crystal  system  functional  remark  result
amorphous InZnO_x (In/Zn = 2/1)  O atom (bonded to 4 In at 2.11 to 2.40 Å), pristine, quenched model 5  LAK on r²SCAN geometries  such values missed their lab check; a learned potential made the glass  ¹⁷O C_Q 2.76 MHz
the reaction CH3CH2I* → CH3CHI* + H* on Ir(111) precovered with 2.5 Me-amd per nm²  1.61 nm² cell, Me-amd: N,N'-dimethylacetamidinate  rev-vdW-DF2  not checked against measurements  reaction energy relative to isolated adsorbed species, without coadsorbate interactions -0.31 eV
ferroelectric orthorhombic (Pca2_1) Hf0.5Zr0.5O2(111) sandwiched between short-circuited Pt(111) electrodes  6 cation planes thick, ordered alloy, fcc Pt strained to fit the film, abrupt single-domain model, polarization counted from cubic fluorite, with W in place of all the outermost cations and 1 O added for each outermost cation at its top interface, polarized away from the top interface  r²SCAN+rVV10  not checked against measurements; an electrode reconstructed; sensitive to spin; the film became distorted at an interface  E_z in the film (+z along the out-of-plane polarization) 1.0 MV/cm
cleavage of the Si–O bond by NH3 in water for the Si(OSiH3)3-OH cluster model of SiO2  3 additional explicit water molecules, 1 M etchant, associative pathway, not the lowest path found  PBE0-D3(BJ)/SMD//B3LYP-D4  this method missed its lab check  maximum Gibbs energy rise from the reactants or any minimum to a later transition state at 25 °C 126.0 kJ/mol